{"formula": "rhombohedral Sc₂Mg₃O₆", "sg": "R3m", "xc": "r²SCAN+D3(BJ)-ATM", "calculated minimum direct band gap [eV]": 3.342}
{"formula": "cubic SnCu₃", "sg": "Pm3̄m", "xc": "PET-MAD-S 1.6 (machine-learned potential)", "remark": "without LO-TO splitting", "maximum zone-center phonon frequency (no LO-TO splitting) [cm^-1]": 198}
{"formula": "trigonal Ag₂CaBaAs₂", "sg": "P3̄m1", "xc": "BEEF-vdW", "G_Hill [GPa]": 26.36, "Young's modulus (Voigt–Reuss–Hill average) [GPa]": 66.17, "elastic stiffness coefficient c11 [GPa]": 103.9, "elastic stiffness coefficient c12 [GPa]": 39.69, "elastic stiffness coefficient c13 [GPa]": 21.50, "elastic stiffness coefficient c33 [GPa]": 57.02}
{"formula": "cubic AlCuIrZr", "sg": "F4̄3m", "xc": "DFT-HSE06", "bulk modulus B0 [GPa]": 177}
{"formula": "tetragonal InBN₂", "sg": "P4̄m2", "xc": "DFT-r2SCAN", "average volume per atom [Å³/atom]": 10.0}
{"formula": "orthorhombic AlCo₃Mn₂", "sg": "Cmmm", "xc": "HSEsol", "density of states N(E) averaged over approximately EF ± 0.2 eV [states/eV per atom]": 0.417, "spin polarisation of the electronic states near the Fermi level [%]": -34.46, "highest spin moment of any atom [Bohr magnetons]": 3.717}
{"formula": "HfNbMo6", "sg": "P4/mmm", "xc": "DFT-r2SCAN", "average volume per atom [Å³/atom]": 16.4}
{"formula": "tetragonal Pd₃Hf₂Mg", "sg": "P4/mmm", "xc": "DFT-r2SCAN", "average volume per atom [Å³/atom]": 17.6}